At the r2SCAN+rVV10 level, the band of the O-H stretch of hydrogen-bonded OH bonded to Si (the higher in wavenumber of 2 such; one mode per cell) at the reacting site before the step O-H* + SiH3(NiPr2) → O-SiH3* + HNiPr2 on amorphous SiO₂ surface with 4.1 OH groups per nm² (1.5 nm² cell) (remark: such values missed their lab check in r2SCAN+rVV10; one small patch, and a learned potential made the glass) shows a vibrational frequency in the harmonic approximation of 3607 cm-1 and a harmonic frequency of the deuterated isotopologue (D replacing H) of 2625 cm-1.
At the rev-vdW-DF2 level, the band of the skeletal bend at Ge bonded to three Ge and O (mixed with the Hf-O stretch of OH bonded to Ge and Hf; antisymmetric Hf-Cl stretch of Cl bonded to Hf; one mode per cell) at the reacting site after the step O-H* + HfCl4 → O-HfCl3* + HCl on Ge(100)-(2×1), with one OH and one H on each dimer, and every OH on the same side of the row (1.3 nm² cell) (remark: the product may have lower forms) shows a vibrational frequency in the harmonic approximation of 362 cm-1.
At the r2SCAN+rVV10 level, the band of the wag of NH2 bonded to Si (mixed with the Si-N stretch of NH2 bonded to Si; the lower in wavenumber of 2 such; one mode per cell) at the reacting site after the step N-H* + MoO2Cl2 → N-MoO2Cl* + HCl on Si(100)-(2×1), with one NH2 and one H on each dimer, and every NH2 on the same side of the row (1.2 nm² cell) (remark: the product may have lower forms) shows a vibrational frequency in the harmonic approximation of 468 cm-1 and a harmonic frequency of the deuterated isotopologue (D replacing H) of 373 cm-1.
According to DFT (r2SCAN), a defect pair of C replacing O and Ti replacing Zr in m-ZrO₂ (charge -2, at a 4-fold site of O, C1 symmetry, local vibrational mode: the only one, mainly a stretch of Ti-C) (remark: its lab check passed, but had no case like this; the structure may be metastable in r2SCAN) has a vibrational frequency in the harmonic approximation of 865 cm-1, a harmonic frequency with ¹³C substituted for ¹²C at the defect C atom of 839 cm-1 and a harmonic wavenumber (⁴⁶Ti in place of ⁴⁸Ti at a Ti 1.89 Å from the defect's C) of 866 cm-1.
At the rev-vdW-DF2 level, the band of the bend of OH bonded to two Hf (the 3rd highest in wavenumber of 5 such; one mode per cell) at the reacting site after the step O-H* + HfBr4 → O-HfBr3* + HBr on hydroxylated m-HfO₂(1̄11) (2.3 terminal OH and 2.3 μ-OH per nm²) (1.3 nm² cell) (remark: such values missed their lab check in r2SCAN+rVV10; the product may have lower forms) shows a vibrational frequency in the harmonic approximation of 771 cm-1.
According to PBEsol at r2SCAN's lattice, a defect pair of a Zn-site vacancy and a H interstitial in indium gallium zinc oxide (InGaZnO₄) [P2/m, monoclinic] (Ga and Zn ordered in rows, charge -1, Cs symmetry, local vibrational mode: the 2nd highest of 3, a bend or wag of H across its bond to O) has a vibrational frequency in the harmonic approximation of 776 cm-1.
According to PBEsol at r2SCAN's lattice, a defect pair of a H interstitial and the O self-interstitial in hafnium zirconium oxide (HfZrO₄) [Pc, monoclinic] (polar orthorhombic phase, Hf and Zr in alternate (001) planes, charge -3, C1 symmetry, local vibrational mode: the highest of 4) has a harmonic frequency calculated in the 96-atom host supercell with one k-point of 1626 cm-1.
According to HSE06 at r2SCAN's lattice, a defect pair of N replacing O and N replacing O in α-Al₂O₃ [R3̄c, rhombohedral] (charge 0, C1 symmetry, local vibrational mode: the only one, shared by the defect's N and N) (remark: its lab check passed, but had no case like this; may lie within the host's longitudinal optical band) has a vibrational frequency in the harmonic approximation of 910 cm-1.
According to DFT (r2SCAN), a defect pair of B replacing Si and Hf replacing Si in β-Si₃N₄ (charge -1, C1 but nearly Cs symmetry, local vibrational mode: the highest of 3, in a phonon gap) (remark: its lab check passed, but had no case like this) has a vibrational frequency in the harmonic approximation of 818 cm-1 and a harmonic LVM frequency for ¹⁰B instead of ¹¹B at the defect B site of 827 cm-1.
According to DFT (r2SCAN), a defect pair of Si replacing Ga and a H interstitial in hexagonal GaN (charge 0, Cs symmetry, local vibrational mode: the 9th highest of 11, in a phonon gap) (remark: its lab check passed, but had no case like this) has a vibrational frequency in the harmonic approximation of 409 cm-1 and an ω_harm (defect ²⁸Si → ³⁰Si) of 403 cm-1.
At the ωB97X-D3(BJ) level, gaseous InH2⁺ (singlet, cation of: indium dihydride) shows a harmonic frequency 1 of 4 (lowest to highest) of 656 cm-1, a harmonic frequency 2 of 4 (lowest to highest) of 656 cm-1, a harmonic frequency 3 of 4 (lowest to highest) of 2032 cm-1 and a harmonic frequency 4 of 4 (lowest to highest) of 2095 cm-1.
At the HSE06 at r2SCAN's lattice level, N on O's site in bixbyite In2O3 [Ia-3] (charge -1, C1 symmetry, local vibrational mode: the only one, mainly a stretch of In-N) (remark: its lab check passed, but had no case like this) shows a vibrational frequency in the harmonic approximation of 701 cm-1.
At the rev-vdW-DF2 level, the band of the C-H stretch of CH3 bonded to N (the higher in wavenumber of 2 such; 2 modes per cell) at the reacting site before the step NMe2* + H* → HNMe2 (earlier: HNMe2 dissociates at a bond to H) on Ru(0001) (clean) (1.0 nm² cell) (remark: such values missed their lab check in r2SCAN+rVV10) shows an intensity-weighted mean harmonic frequency of 2900 cm-1.
According to DFT (r2SCAN), a defect pair of N replacing O and N replacing O in cuprite Cu₂O (charge -1, D2d symmetry, local vibrational mode: the 3rd highest of 3, shared by the defect's N and N, 2-fold degenerate) (remark: its lab check passed, but had no case like this; a nearby empty level may soften the modes too much) has a vibrational frequency in the harmonic approximation of 693 cm-1, a harmonic frequency from the reduced set of displacements used to compare functionals of 699 cm-1 and a harmonic LVM frequency (defect nitrogen pair as ¹⁵N¹⁵N instead of ¹⁴N¹⁴N) of 676 cm-1.
According to ωB97X-D3(BJ), gaseous AuF2⁻ (singlet, anion of: gold difluoride) has a harmonic frequency 1 of 4 (lowest to highest) of 173 cm-1, a harmonic frequency 2 of 4 (lowest to highest) of 174 cm-1, a harmonic frequency 3 of 4 (lowest to highest) of 489 cm-1 and a harmonic frequency 4 of 4 (lowest to highest) of 524 cm-1.
At the PBEsol at r2SCAN's lattice level, Na on Zn's site next to interstitial H in wurtzite ZnO [P63mc] (charge 0, Cs symmetry, local vibrational mode: the highest of 4, mainly a stretch of O-H) shows a vibrational frequency in the harmonic approximation of 3400 cm-1.